Simulation summary

Q: What does GW (G0W0 from PBE) give for beta-Y2Si2O7?
A: The calculated band gap is 7.0 eV.